Calculated properties

transition-state theory on HSE06-D3(BJ)//r2SCAN+rVV10 predicts that the reaction HfCl4 → HfCl3* + Cl* at a full inhibitor layer of methanethiol (bound by MeSH + OH* → CH3S* + H2O; 3.3 per nm²), less one molecule per cell, on a-HfO2 (6.7 OH/nm²) (1.19 nm² cell, gas at 10 Pa) (remark: not checked against measurements; one patch of a glass that a learned potential made; with estimated vibrations) has a log10 of the first-order rate constant for reaction of the adsorbed species, in s⁻¹, at 250 °C of 4.9.